First-principles data

Crystal, Symmetry, Functional, Result, measured
Ti11Ta9Ge6C16As2, R-3m, r²SCAN, crystallographic density Dx 8.78 g cm⁻³; formation energy with respect to competing phases 64 meV atom⁻¹; cohesion energy 6.97 eV atom⁻¹; total DOS at the Fermi energy 0.33 per eV per atom, -
CsBaSr2Mg7Al9N16, P1, r²SCAN, crystallographic density Dx 3.95 g cm⁻³; formation energy with respect to competing phases 10 meV atom⁻¹, -
AgGa5Se8, P1, r2SCAN+rVV10, crystallographic density Dx 5.29 g cm⁻³; formation energy with respect to competing phases 9 meV atom⁻¹; cohesion energy 3.48 eV atom⁻¹, -
ordered TaTe1.5Se0.5, Cm, r2SCAN+D4, crystallographic density Dx 8.82 g cm⁻³; formation energy with respect to competing phases 34 meV atom⁻¹; total DOS at the Fermi energy 0.51 per eV per atom, -
ordered Pt4Ga0.5Al0.5Ge3, Pm, r²SCAN, crystallographic density Dx 13.42 g cm⁻³; formation energy with respect to competing phases -3 meV atom⁻¹; cohesion energy 5.29 eV atom⁻¹, -
CsLi2BaPt2, P4/nmm, r2SCAN+rVV10, crystallographic density Dx 7.45 g cm⁻³; formation energy with respect to competing phases 139 meV atom⁻¹; cohesion energy 3.48 eV atom⁻¹; total DOS at the Fermi energy 0.42 per eV per atom, -
BaInI2F, P4/nmm, optB86b-vdW, crystallographic density Dx 5.31 g cm⁻³; formation energy with respect to competing phases 27 meV atom⁻¹, -
Ta2O5, C2/m, r2SCAN+rVV10, crystallographic density Dx 5.84 g cm⁻³; formation energy with respect to competing phases 110 meV atom⁻¹; cohesion energy 7.44 eV atom⁻¹, "Ta2O5 (phase not stated): cohesive energy 7.16 eV per atom (atomization enthalpy at 298 K, from measured heats, thermochemical cycle); Ta2O5 (rhombic): density 8.2 g/cm³"
V2WMo2O12, P21/c, r2SCAN+rVV10, crystallographic density Dx 4.10 g cm⁻³; formation energy with respect to competing phases 62 meV atom⁻¹; cohesion energy 6.11 eV atom⁻¹, -
As2O5, Pnma, r²SCAN, crystallographic density Dx 4.75 g cm⁻³; cohesion energy 3.99 eV atom⁻¹, As2O5 (P212121): cohesive energy 4.0329 eV per atom (0 K); As2O5 (phase not stated): density 4.32 g/cm³ (described as amorphous powder)
Ca7BeMn8Te8O48, P3, r2SCAN+U, crystallographic density Dx 4.69 g cm⁻³; formation energy with respect to competing phases 25 meV atom⁻¹, -
Mg2InAl3Te4Se4, P2, r2SCAN+rVV10, crystallographic density Dx 4.32 g cm⁻³; formation energy with respect to competing phases 37 meV atom⁻¹; cohesion energy 3.60 eV atom⁻¹, -
WRh3, P6_3/mmc, r²SCAN, crystallographic density Dx 14.56 g cm⁻³; formation energy with respect to competing phases -47 meV atom⁻¹; cohesion energy 6.35 eV atom⁻¹; total DOS at the Fermi energy 0.77 per eV per atom, -
LuSc2WRu4, P4/mmm, r²SCAN, crystallographic density Dx 10.79 g cm⁻³; formation energy with respect to competing phases -8 meV atom⁻¹; cohesion energy 6.19 eV atom⁻¹; total DOS at the Fermi energy 0.27 per eV per atom, -
Na3B3C20, Pm-3n, r²SCAN, crystallographic density Dx 3.36 g cm⁻³; formation energy with respect to competing phases 377 meV atom⁻¹; cohesion energy 6.43 eV atom⁻¹, -
HoNi4In, F-43m, r²SCAN, crystallographic density Dx 10.14 g cm⁻³; formation energy with respect to competing phases -33 meV atom⁻¹; total DOS at the Fermi energy 0.72 per eV per atom, -
La5Pb3O, I4/mcm, r²SCAN, crystallographic density Dx 7.77 g cm⁻³; formation energy with respect to competing phases -12 meV atom⁻¹; cohesion energy 4.80 eV atom⁻¹; total DOS at the Fermi energy 0.41 per eV per atom, -
Ta2VTe2, I4/mmm, r2SCAN+rVV10, crystallographic density Dx 10.37 g cm⁻³; cohesion energy 5.58 eV atom⁻¹; total DOS at the Fermi energy 0.623 per eV per atom, -
Ta2Co2AlSb, I-42d, r²SCAN, crystallographic density Dx 10.61 g cm⁻³; cohesion energy 5.57 eV atom⁻¹, -
NbRh4Ga3, C2/m, r²SCAN, crystallographic density Dx 10.39 g cm⁻³; cohesion energy 5.22 eV atom⁻¹; total DOS at the Fermi energy 0.478 per eV per atom, -
Sc3Ni7B2, R-3m, r²SCAN, crystallographic density Dx 6.59 g cm⁻³; formation energy with respect to competing phases 7 meV atom⁻¹; cohesion energy 5.30 eV atom⁻¹; total DOS at the Fermi energy 0.60 per eV per atom, -
Zr3ZnO, Cmcm, r²SCAN, crystallographic density Dx 6.96 g cm⁻³; formation energy with respect to competing phases -12 meV atom⁻¹; cohesion energy 5.61 eV atom⁻¹; total DOS at the Fermi energy 0.63 per eV per atom, -
ordered In0.25Al0.75N, Pmn2_1, r²SCAN, crystallographic density Dx 4.54 g cm⁻³; formation energy with respect to competing phases 23 meV atom⁻¹; cohesion energy 5.27 eV atom⁻¹, -
Na3B4C32, P2/m, r²SCAN, crystallographic density Dx 1.82 g cm⁻³; formation energy with respect to competing phases 38 meV atom⁻¹; cohesion energy 7.01 eV atom⁻¹; total DOS at the Fermi energy 0.08 per eV per atom, -
BaMg30B42, P-62m, r²SCAN, crystallographic density Dx 2.47 g cm⁻³; formation energy with respect to competing phases 35 meV atom⁻¹, -
CaZr3N4, Pm-3m, r2SCAN+rVV10, crystallographic density Dx 6.23 g cm⁻³; formation energy with respect to competing phases 59 meV atom⁻¹; cohesion energy 6.79 eV atom⁻¹; total DOS at the Fermi energy 0.20 per eV per atom, -
Li2SrSn2Te4, R-3m, r²SCAN, crystallographic density Dx 5.07 g cm⁻³; formation energy with respect to competing phases 53 meV atom⁻¹; cohesion energy 3.20 eV atom⁻¹, -
Bi7Te5, P-3m1, r2SCAN+D4, crystallographic density Dx 8.31 g cm⁻³; formation energy with respect to competing phases 33 meV atom⁻¹; total DOS at the Fermi energy 0.31 per eV per atom, -
Sc2CO, P-6m2, r²SCAN, crystallographic density Dx 3.48 g cm⁻³; formation energy with respect to competing phases 178 meV atom⁻¹; total DOS at the Fermi energy 0.01 per eV per atom, -
LiTlMg2Zn4S8, P-4, r2SCAN+rVV10, crystallographic density Dx 3.84 g cm⁻³; formation energy with respect to competing phases 25 meV atom⁻¹; cohesion energy 3.51 eV atom⁻¹, -
ZrSiO4, I4_1/amd, r²SCAN, crystallographic density Dx 4.63 g cm⁻³; cohesion energy 7.04 eV atom⁻¹, "density 4.7 g/cm³ (zircon, mineral)"
BiCu16Zn7GaGe7S32, P1, r2SCANh, crystallographic density Dx 4.51 g cm⁻³; formation energy with respect to competing phases 21 meV atom⁻¹, -